Calculated properties

compound & symmetry & theory & mean atoms-in-molecules (AIM) charge on Pb [e] & mean atoms-in-molecules (AIM) charge on I [e] & mean atoms-in-molecules (AIM) charge on Cl [e] \\
\hline
Pb$_{2}$I$_{3}$Cl & P$\bar{3}$m1 & r2SCAN+rVV10 & 1.08 & -0.49 & -0.68 \\